Task: estimate the r²SCAN+rVV10 result for calcium-doped HfO2 in the polar Pca2_1 phase, Ca on 6.25% of cation sites with compensating V_O on 3.12% of O sites (stress-free, single Hf30Ca2O62 special quasirandom structure, collective polarization reversal through the Pbcm intermediate with oxygen crossing the cation planes).
Answer: mean anion travel with respect to the cation sublattice 0.697 Å and path-averaged Z* per anion -2.00 e

Q: What does transition-state theory on RPBE//r²SCAN+rVV10 give for the reaction SiCl3CH3(g) → SiCl2CH3* + Cl* (dissociative adsorption; SiCl2CH3 goes to the C atom and Cl to the Si atom) at an atom of a step's edge and a top atom bonded to it (bare C and bare Si) on 4H-polytype SiC, (0001) surface with bilayer steps, remaining dangling bonds terminated by H (slab model with a 2.62 nm² lateral cell) (remark: r2SCAN+rVV10 missed its lab check on barriers)?
A: The log10(rate/s⁻¹) per free site from the gas at 1 Torr, 1100 °C is -2.8, the log10(rate/s⁻¹) per free site from the gas at 1 Torr, 1350 °C is -2.2 and the log10(rate/s⁻¹) per free site from the gas at 1 Torr, 1600 °C is -1.8.

Q: What does r2SCAN give for Zn on Ga's site next to interstitial H in InGaZnO4 (P2/m) (Ga and Zn ordered in rows, charge 0) (remark: such values missed their lab check)?
A: The initial-state O 1s BE shift vs. pristine bulk (one atom, 4.9 Å from defect center) is -0.17 eV and the initial-state O 1s BE shift vs. pristine bulk (one atom, 5.1 Å from defect center) is 0.19 eV.

Q: What does PBEsol ΔSCF on r²SCAN+rVV10 geometries give for a C atom (bonded to 3 H and C; one of 2 alike) of intact adsorbed iPrOH on clean Ge(100)-p(2×2) surface with asymmetric dimers (surface concentration Γ = 0.78 nm⁻²)?
A: The C 1s core-level binding energy (CLBE, from the surface's pre-adsorption vacuum level, aligned to one measured peak) is 289.74 eV.